First-principles data

ScAl₇N₈ (Cm), Mn dopant on a Sc site, an ordered alloy | HSE06 | shortest Mn–N bond length, q = +2 1.79 angstrom | off-center distance of the Mn dopant, charge state +2 0.04 angstrom | shortest Mn–N bond length, q = +1 1.86 angstrom | off-center distance of the Mn dopant, charge state +1 0.02 angstrom | shortest Mn–N bond length, q = 0 1.91 angstrom | off-center distance of the Mn dopant, charge state 0 0.04 angstrom
GaAl₇N₈ (Cm), Mn dopant on an Al site, an ordered alloy, on the 4b site with 4 N neighbours at a mean 1.89 Å | HSE06 | shortest Mn–N bond length, q = +2 1.79 angstrom | off-center distance of the Mn dopant, charge state +2 0.01 angstrom | shortest Mn–N bond length, q = +1 1.87 angstrom | off-center distance of the Mn dopant, charge state +1 0.04 angstrom | shortest Mn–N bond length, q = 0 1.91 angstrom | off-center distance of the Mn dopant, charge state 0 0.02 angstrom